Crystal  System  Theory  Remark  Result
amorphous SiO2 with 4.1 OH per nm²  etch step (*O)2Si(OH)2 + HF(g) → (*O)2SiF(OH) + H2O(g) (HF replacing OH), at a site where one Si atom starts bonded to O at 1.60, O at 1.63, O at 1.64, O at 1.64 Å, 1.45 nm² cell  r2SCAN+rVV10  one patch of a glass that a learned potential made; one site of one small amorphous model; the surface is metastable, as it has a lower form  zero-point energy correction to the activation barrier, relative to the adsorbed state -0.05 eV; zero-point correction to the adsorption energy before reaction 0.08 eV
Ge(100)-(2×1):I with one I per dimer atom  etch step (*Ge)2(*GeI)GeI + HI(g) → (*Ge)2GeI2 + *GeHI (HI breaking the Ge-Ge dimer bond), computational cell spanning 1.28 nm² in the surface plane  r2SCAN+rVV10  -  ΔZPE‡ (relative to the adsorbed state) -0.08 eV; ΔZPE (separated reactants → TS) -0.07 eV; ZPE correction to the reactant adsorption energy 0.02 eV; zero-point term in the energy of reaction, referenced to the separated reactants 0.06 eV